First-principles data

Zr5Al3 in P63/mcm, No. 193, (10-11) slab, terminated by Zr over Al
functional: r2SCAN
E_vac − EF: 3.52 eV
experiment: Zr5Al3 (phase not stated): work function 3 eV (1550 K, approximate)

Ba3Al5 in P63/mmc, No. 194, (0001) slab, terminated by Ba over Al
functional: r2SCAN
E_vac − EF: 2.21 eV

La8IrSe4S3 in R-3m, (0001) surface, ending in 4 La over IrS3
functional: r2SCAN+rVV10
E_vac − EF: 3.37 eV

PdCrO2 in R-3m, No. 166, (10-11) slab, terminated by half a layer of Pd over half a layer of O, half a layer of Cr, half a layer of O and Pd
functional: r2SCAN
E_vac − EF: 4.85 eV

W3Mo in Immm, (101) surface, ending in Mo over W
functional: r2SCAN
E_vac − EF: 3.86 eV

U2N2Se in P-3m1, No. 164, (0001) slab, terminated by Se over U
functional: r2SCAN
E_vac − EF: 5.61 eV

YSi3 in I4/mmm, No. 139, (110) slab, terminated by YSi2 over Si
functional: r2SCAN
E_vac − EF: 3.88 eV

L12 Mn3Ge, (100) slab, terminated by Mn over Ge
functional: r2SCAN
E_vac − EF: 4.01 eV

Cu2HgGeTe2S2 in Fmm2, No. 42, (111) slab, terminated by Te over Cu
functional: r2SCAN
E_vac − EF: 5.32 eV

Dy2Pd2In in P4/mbm, No. 127, (110) slab, terminated by half a layer of Dy over 2 In
functional: r2SCAN
E_vac − EF: 3.83 eV

NiCo5S8 in F-43m, No. 216, (100) slab, terminated by half a layer of Ni over 2 S
functional: r2SCAN
E_vac − EF: 5.47 eV

MAX-phase Ti2GeC, (10-11) slab, terminated by Ti over C
functional: r2SCAN
E_vac − EF: 3.26 eV

Ti8N5 in P-4m2, No. 115, (100) slab, terminated by Ti4N2 over Ti4N3
functional: r2SCAN
E_vac − EF: 3.39 eV

CaCu5-type LaCu5, (10-11) slab, terminated by Cu over Cu and LaCu2
functional: r2SCAN
E_vac − EF: 4.09 eV

In2BiAs in I-42d, No. 122, (101) slab, terminated by Bi over In
functional: r2SCAN+rVV10
E_vac − EF: 4.36 eV

C14 Laves phase TbTc2, (10-11) slab, terminated by half a layer of Tc over TbTc
functional: r2SCAN
E_vac − EF: 2.97 eV

double perovskite Sr2CuOsO6, (001) slab, terminated by O over 2 Sr
functional: r2SCAN
E_vac − EF: 2.76 eV

YMgTl in P-62m, (10-10) surface, ending in Tl over Y
functional: r2SCAN
E_vac − EF: 3.93 eV

Hf2NbSi2 in P4/mbm, No. 127, (110) slab, terminated by half a layer of Si over Hf
functional: r2SCAN
E_vac − EF: 4.28 eV

ScNi5 in P6/mmm, No. 191, (10-11) slab, terminated by half a layer of Ni over Ni and ScNi2
functional: r2SCAN
E_vac − EF: 4.28 eV

Y4As2TeSe in P2/m, (111) surface, ending in Y4As2TeSe over Y4As2TeSe
functional: r2SCAN+rVV10
E_vac − EF: 2.96 eV

HoIrIn in P-62m, (10-10) surface, ending in Ho over Ir
functional: r2SCAN
E_vac − EF: 3.33 eV

CaPt2O4 in P42/mmc, No. 131, (210) slab, terminated by Ca over 2 O (out of PtO4), CaPt (out of CaPt2), PtO2 (out of PtO4) and Ca
functional: r2SCAN
E_vac − EF: 2.37 eV

orthorhombic osmium diboride, (010) slab, terminated by half a layer of Os over B
functional: r2SCAN
E_vac − EF: 4.26 eV

Y8CoIn3 in P63mc, (10-11) surface, ending in Y over 2 In
functional: r2SCAN
E_vac − EF: 3.45 eV

MgZrZnIn in Pmmm, No. 47, (001) slab, terminated by MgZn over ZrIn
functional: r2SCAN
E_vac − EF: 3.27 eV

MnTa4S8 in P63/mmc, No. 194, (10-10) slab, terminated by Ta over 2 S
functional: r2SCAN
E_vac − EF: 4.27 eV

DyOs2Si2 in I4/mmm, (101) surface, ending in half a plane of Dy over Os
functional: r2SCAN
E_vac − EF: 3.65 eV

BaZn13 in Fm-3c, No. 226, (100) slab, terminated by 2 Zn over 2 Zn and 5 Zn
functional: r2SCAN
E_vac − EF: 4.49 eV

GdCuGe in P63/mmc, No. 194, (10-10) slab, terminated by half a layer of Gd over CuGe
functional: r2SCAN
E_vac − EF: 2.67 eV

Mn2TaAl in Fm-3m, (100) surface, ending in 2 Mn over TaAl
functional: r2SCAN
E_vac − EF: 3.70 eV

ErCo2Si2 in I4/mmm, (101) surface, ending in half a plane of Er over Co
functional: r2SCAN
E_vac − EF: 3.51 eV